DFT results

formula  system  method  remark  trap energy ET − EV for the +2/0 transition, with respect to the a-InGaZnO4 valence band [eV]
an O vacancy with added Se near the interface of amorphous SiO2 on amorphous InGaZnO4  0.8 Å into the amorphous InGaZnO4 from interface 1  r²SCAN  one site in one model; the glass itself may hold the carrier; the same calculation in HSE06 missed its lab check  1.03